* surface reaction CH3CCHC_ads → CH2CCHC_ads + H_ads on single-crystal Ru(10-15): RPBE//rev-vdW-DF2 reaction barrier measured from the adsorbed reactant 0.67 eV
* the reaction N2H4* → NH2NH* + H* on Mo(321): r2SCAN+rVV10//rev-vdW-DF2 (remark: the same calculation in rev-vdW-DF2 missed its lab check) reaction barrier measured from the adsorbed reactant 0.65 eV, ETS relative to the gas-phase reactant -1.41 eV